Computed values

rutile stannic oxide in P42/mnm, under uniaxial strain of +0.75% in the [100] direction by PW91 => minimum optical phonon frequency ω_min at the Γ point (imaginary modes negative) 110.3 cm^-1
Pd5Ag9 in P3m1 by vdW-DF-C09 => computed band gap 0.00 eV
MoNbSe2Te2 in P-6m2, biaxial ε_∥ = +2%, (0001) plane by r2SCAN+rVV10 => electronic density of states near the Fermi level (within about 0.2 eV) 0.566 states/eV per atom
Sn2CoMn in Fm-3m, biaxial ε_∥ = -1.6%, (111) plane by LAK (remark: not the ground state) => electronic density of states near the Fermi level (within about 0.2 eV) 0.781 states/eV per atom, average v_F 3.715 10⁵ m/s, spin polarization near the Fermi level -49.76 %, largest local spin magnetic moment μ_spin 3.588 Bohr magnetons